C2H4 adsorbed on Ir(111), with a quarter layer of O in fcc hollows (2×2), coverage 0.98 per nm², intact by RPBE -> minimum C-Ir distance between adsorbate C and surface Ir 2.21 Å